M'-lutetium orthotantalate, +1% biaxial strain in the (100) plane
functional: DFT-r2SCAN
longest Lu bond length in the first coordination shell: 2.598 Å
out-of-plane strain normal to (100): -0.596 %

lutetium disilicate (Lu2Si2O7) (#12), at 1.5 GPa
functional: DFT-HSE06
longest Lu bond length in the first coordination shell: 2.270 Å
relative volume change: -0.948 %

Lu2ZnNi2 (#71), -4.5% uniaxial strain along [100]
functional: DFT-r2SCAN
longest Lu bond length in the first coordination shell: 3.417 Å
average lateral strain: 1.920 %

LuFeGe2 (#63)
functional: DFT-r2SCAN
longest Lu bond length in the first coordination shell: 3.523 Å